DFT results

[r2SCAN ΔSCF on r2SCAN+rVV10 geometries] α-cristobalite SiO2(101) slab with single (Q3) silanols at a coverage of 4.9 nm⁻², surface O atom (bonded to Si, and to Hf of the adsorbate; 0.3 Å below the adsorbate-free surface's top heavy atom) beside the adsorbed product of the step O-HfCl3* + O → O-HfOCl2* + Cl (earlier: HfCl4 binds at O-H and loses Cl as HCl), surface coverage 0.61 nm⁻² (remark: its lab check passed, but had no case like this; the product may have lower forms): binding energy Eb of the oxygen 1s level with respect to the vacuum level of the surface without adsorbates (calibrated to one measured line) = 537.42 eV, EB(O 1s) − EB(substrate O 1s) = -0.56 eV, initial-state contribution to the substrate-referenced oxygen 1s binding-energy shift = 0.05 eV, relaxation contribution to the O 1s chemical shift with respect to the substrate peak = -0.61 eV
[PBEsol ΔSCF on r2SCAN+rVV10 geometries] amorphous Al2O3 with 7.2 OH per nm², surface O atom (bonded to H and Al, and to Ga of the adsorbate; 0.6 Å below the adsorbate-free surface's top heavy atom) beside intact adsorbed GaEt3, coverage 0.90 per nm² (remark: its lab check passed, but had no case like this; one small patch, and a learned potential made the glass; the surface is metastable, as it has a lower form): binding energy Eb of the oxygen 1s level with respect to the vacuum level of the surface without adsorbates (calibrated to one measured line) = 536.96 eV, EB(O 1s) − EB(substrate O 1s) = 0.92 eV